First-principles data

crystal, system, functional, remark, "highest local vibrational mode frequency of the defect (harmonic, frozen host) [1/cm]", average net Bader charge on that O [e]
one excess H2O in molecular or dissociated (2 OH) form in a-InGaZnO4 generated by melt quenching at 3 K/ps, "charge 0, as two hydroxyls, with O bonded to Zn at 1.94 Å, Zn at 2.10 Å, In at 2.24 Å, and O bonded to Zn at 2.13 Å, In at 2.23 Å, In at 2.26 Å", r²SCAN, a learned potential made the glass, 3580, -1.27